| compound | space group | method | volume [Å³ per atom] |
|---|---|---|---|
| K2Ag2SeTe | P4mm | DFT (PBEsol) | 27.0 |